* beta-silicon nitride (P63/m, No. 176), carbon–oxygen complex (C_N–O_i), charge +2, spin 1/2, on the N site with 3 Si at a mean 1.73 Å, about C1 symmetry, nucleus: N with 3 Si at 1.70 to 1.77 Å, 2.87 Å from the atom with the most spin: DD-PBE0 on HSE06 geometries isotropic ¹⁴N hfcc 7.21 MHz, axial part b of the ¹⁴N hyperfine interaction (A∥ = a_iso + 2b) 1.83 MHz, e²Qq/h (¹⁴N) -2.21 MHz, site spin magnetisation (Voronoi-cell integration) 0.035 electrons